r2SCAN meta-GGA run on B2HfMn2 in I4/mmm, No. 139 finished: unscreened free-electron (Drude) plasma energy = 2.36 eV, minimum Drude plasma frequency over polarization directions = 2.18 eV, lowest volume plasmon energy E_p = 20.29 eV, opaque-surface solar absorptance α_sol = 46 %, luminous transmittance of a 10 nm thick film = 16 %, hyperbolic spectral bandwidth Δ(ħω) = 0.00 eV
r2SCAN meta-GGA run on Pd4Sb3Sn in Imm2, No. 44 finished: volume-normalised absorption cross-section of a small spherical particle in water over 400–700 nm = 22 μm²/μm³, volume-normalised absorption cross-section of a small spherical particle in water over 700–1350 nm = 4.2 μm²/μm³
r2SCAN meta-GGA run on BiLa8Si5 in I-4, No. 82 finished: L* = 72, a* value = 0.00, CIELAB b* = -1, C* = 1
r2SCAN+U run on Mn2O(PO4) in C2/c finished: largest on-site spin moment (sphere-integrated) = 4.13 Bohr magnetons, energy difference E_non-AM − E_AM between the most stable non-altermagnetic and altermagnetic orders = -14 meV per magnetic atom
r2SCAN meta-GGA run on Co8Ir in I4/mmm (remark: metallic, and in good metals electrons carry most of the heat) finished: electronic thermal conductivity at room temperature from the Wiedemann–Franz law (PBEsol) = 87 W/m·K, ratio of bulk modulus to shear modulus = 2.05, speed of longitudinal sound waves = 5.72 km s⁻¹, transverse wave speed c_T = 3.11 km s⁻¹, average speed of sound = 3.47 km s⁻¹, Debye characteristic temperature = 459 K, glass limit of κ_lat = 1.3 W/m·K
r2SCAN meta-GGA run on Y3Ni7B2 in P63/mmc finished: unscreened free-electron (Drude) plasma energy = 2.68 eV, minimum Drude plasma frequency over polarization directions = 2.54 eV, lowest volume plasmon energy E_p = 10.44 eV, localized surface plasmon resonance quality factor −ε_1/ε_2 at 633 nm = 0.21, opaque-surface solar absorptance α_sol = 40 %, luminous transmittance of a 10 nm thick film = 24 %
r2SCAN meta-GGA run on PtInF6 in P-1 finished: number of 5d electrons per platinum atom in filled states = 7.8, mean energy of the filled platinum 5d states measured from the valence band edge = -2.71 eV, number of 5s electrons per indium atom in filled states = 0.4, mean energy of the filled indium 5s states measured from the valence band edge = -6.85 eV, number of 5p electrons per indium atom in filled states = 0.5, mean energy of the filled indium 5p states measured from the valence band edge = -5.37 eV
r2SCAN meta-GGA run on Ni6PdV in P4/mmm, No. 123 finished: mean Bader atomic volume of vanadium = 9.1 Å^3, mean Bader atomic volume of nickel = 11.1 Å^3, mean Bader atomic volume of palladium = 14.5 Å^3
r2SCAN meta-GGA run on Ca2LaRh in Pnma, No. 62 finished: imaginary dielectric function ε_2 (interband only) at 3 eV = 8.2, imaginary dielectric function ε_2 (interband only) at 5 eV = 4.6
HSE06 hybrid DFT run on Al2O3 (aluminum(III) oxide) in Pm, No. 6 finished: calculated direct gap E_g^dir = 6.33 eV, calculated band gap with SOC = 6.27 eV; vs lab value: Al2O3 (hR10, R-3c): band gap = 8.7 eV (ceramic, >99% purity); Al2O3 (α, R-3c): band gap = 8.7 eV (single crystal)
r2SCAN meta-GGA run on CdRu4Sc5 in P4/mmm, No. 123 finished: mean imaginary part of the interband dielectric function from 800 to 2500 nm = 16
r2SCAN meta-GGA run on O12Rb2RuU3 in R-3m, No. 166 finished: volume = 18 Å³ per atom
r2SCAN+rVV10 run on BeIBr in Ima2 finished: mean Bader atomic volume of beryllium = 2.3 Å^3, mean Bader atomic volume of iodine = 49.8 Å^3, mean Bader atomic volume of bromine = 39.7 Å^3
r2SCAN meta-GGA run on Cu4NiY in P-6m2, No. 187 finished: volume = 14 Å³ per atom
r2SCAN meta-GGA run on CaNpPdSe3 in P2_1/m, No. 11 finished: spin polarization of the current = 1 %
r2SCAN+rVV10 run on Cl4I2TcTl2 in C2/m, No. 12 finished: formation enthalpy = -1.0 eV per atom